- (100)-oriented Sr3Al2SnGe surface [Imm2], 4.3 Å film: r2SCAN+D3(BJ)-ATM surface formation energy 0.88 J/m^2
- (010)-oriented BeZnS2 surface [Pmc21], 18.8 Å film: DFT-LDA (remark: doubtful: it includes the strain energy of another functional's geometry) surface formation energy 0.68 J/m^2
- LaIrNi2 [R3m], (11-20) surface, 8.4 Å film: DFT (PBEsol) surface formation energy 1.81 J/m^2
- (110)-oriented ZrTi2Fe3 surface [P4/mmm], 6.3 Å film: SevenNet-l3i5 (machine-learned potential) surface formation energy 1.57 J/m^2
- (010)-oriented CaNiAl surface [Pbcm], 11.2 Å film: vdW-DF2 (remark: doubtful: it includes the strain energy of another functional's geometry) surface formation energy 1.03 J/m^2
- Rh3Ga [Pm-3m], (111) surface, 8.8 Å film: HSE06 hybrid DFT (remark: doubtful: it includes the strain energy of another functional's geometry) surface formation energy 1.63 J/m^2
- HfWO4 [Cmmm], (100) surface, 13.5 Å film: rev-vdW-DF2 (remark: doubtful: it includes the strain energy of another functional's geometry) surface formation energy 1.07 J/m^2
- (10-10)-oriented BaPdAg2In4 surface [R-3m], 6.7 Å film: r2SCAN meta-GGA surface formation energy 0.75 J/m^2
- (110)-oriented Mg3Sc4Al surface [P4/mmm], 9.9 Å film: DFT-LDA (remark: doubtful: it includes the strain energy of another functional's geometry) surface formation energy 1.38 J/m^2
- (101)-oriented Ba3Lu2O6 surface [I4/mmm], 12.6 Å film: HISS+SOC (remark: doubtful: it includes the strain energy of another functional's geometry) surface formation energy 0.71 J/m^2
- MnFe2PtNi2 [P4mm], (110) surface, 7.4 Å film: DFT (PBEsol) (remark: not the ground state) surface formation energy 2.36 J/m^2
- (110)-oriented Ni4AgAl5 surface [P4/mmm], 8.1 Å film: DFT-LDA (remark: doubtful: it includes the strain energy of another functional's geometry) surface formation energy 1.87 J/m^2
- (11-20)-oriented Sc3O surface [P6322], 8.4 Å film: HSE12s (remark: doubtful: it includes the strain energy of another functional's geometry) surface formation energy 1.50 J/m^2
- Au2In [Cmc21], (100) surface, 6.6 Å film: PET-OMAD-S (machine-learned potential) (remark: doubtful: the cells may differ in a second way, such as a distortion that only some of them made, so their differences needn't come from the stated change) surface formation energy 0.96 J/m^2
- (10-11)-oriented Mo6Ni7 surface [R-3m], 12.1 Å film: EAM (force field) surface formation energy 2.25 J/m^2
- (110)-oriented La2NSeF surface [C2/m], 11.4 Å film: PET-MAD-S 1.6 (machine-learned potential) surface formation energy 0.94 J/m^2
- (100)-oriented MoIr2 surface [Pnma], 4.8 Å film: HSEsol (remark: doubtful: it includes the strain energy of another functional's geometry) surface formation energy 3.41 J/m^2
- (11-20)-oriented VNiGa surface [P-6m2], 6.1 Å film: HSE06 hybrid DFT (remark: doubtful: it includes the strain energy of another functional's geometry) surface formation energy 2.25 J/m^2
- MnFe2Ni3 [P4/mmm], (101) surface, 9.5 Å film: HSE06 hybrid DFT (remark: doubtful: it includes the strain energy of another functional's geometry) surface formation energy 1.91 J/m^2
- (010)-oriented Sr5N2S2 surface [C2/m], 9.7 Å film: PET-OMat-S+D3(BJ) (machine-learned potential) surface formation energy 0.76 J/m^2
- (101)-oriented ScTa2Ga4 surface [I4/mmm], 4.2 Å film: r2SCAN-L (remark: doubtful: it includes the strain energy of another functional's geometry) surface formation energy 1.45 J/m^2
- (010)-oriented In4AlAsSb4 surface [Imm2], 9.0 Å film: DFT (PBEsol) surface formation energy 0.48 J/m^2
- Au6GeBi2 [P-3m1], (0001) surface, 11.6 Å film: DFT-LDA (remark: doubtful: it includes the strain energy of another functional's geometry) surface formation energy 0.89 J/m^2
- HfTiN2 [R-3m], (11-20) surface, 9.3 Å film: optB88-vdW (remark: doubtful: it includes the strain energy of another functional's geometry) surface formation energy 3.01 J/m^2